First-principles data

amorphous BLaO3 on 4H-SiC was studied in dielectric-dependent PBE0 (remark: a learned potential made the glass), where its calculated insulator gap equals 6.772 eV.